Compound & Symmetry & Case & Theory & Remark & Result \\
\hline
lead monoxide (PbO) & Pnma, orthorhombic & -2% (100) biaxial strain & rVV10 & - & strain energy 3.095 meV atom⁻¹; mean in-plane stress (negative in compression) -1.296 GPa \\
ZnIn$_3$SbTe$_4$ & P1, triclinic & at the lattice parameters of ZnIn$_3$AsTe$_4$ & r2SCAN & - & lowest optical phonon frequency at Γ (imaginary shown as negative) 52.83 cm⁻¹ \\
NaBiSe2 & R-3m & - & PBEsol & doubtful & unit-cell edge length c 21.06 Å \\
Sc$_4$Se$_3$STe$_2$ & C2, monoclinic & - & HISS & - & atomic volume 26.5 Å³/atom \\
NaAg$_3$ZrS$_4$ & P-43m, cubic & - & r2SCAN & - & atomic volume 25.4 Å³/atom \\
ordered Fe$_2$Sb$_{0.5}$As$_{0.5}$ & Imma, orthorhombic & - & r²SCAN+rVV10 & doubtful: it includes the strain energy of another functional's geometry & mixing energy relative to Fe$_2$As and Fe$_2$Sb in the P4/nmm structure 29.44 meV atom⁻¹ \\
InNbF6 & Fm-3m & - & PBEsol & - & calculated band gap 2.84 eV \\
ordered Mg$_{0.75}$Zn$_{0.25}$Se & P-43m, cubic & pressure: 10 GPa & r2SCAN & - & ε(0) 6.5 \\